Simulation summary

r²SCAN run on tetragonal MnPdH2 (P4/mmm, no. 123) finished: highest magnetic moment on any atom = 3.49 μB, magnetization = 0.00 T, Fermi-level spin polarization magnitude = 0.0 %, energy gain of the FM state over the most stable alternative spin configuration = -100 meV per magnetic atom
r2SCAN+U run on monoclinic MnGeO2 (C2/c, no. 15) finished: highest magnetic moment on any atom = 4.04 μB, magnetization = 0.00 T, energy gain of the FM state over the most stable alternative spin configuration = -25 meV per magnetic atom
r2SCAN+U run on trigonal K2Ni2F9 (P-3m1, no. 164) finished: highest magnetic moment on any atom = 0.66 μB, magnetization = 0.06 T, energy gain of the FM state over the most stable alternative spin configuration = 1 meV per magnetic atom
r²SCAN run on monoclinic Na2CrCl4 (P2_1/c, no. 14) finished: highest magnetic moment on any atom = 3.43 μB, magnetization = 0.00 T, energy gain of the FM state over the most stable alternative spin configuration = -3 meV per magnetic atom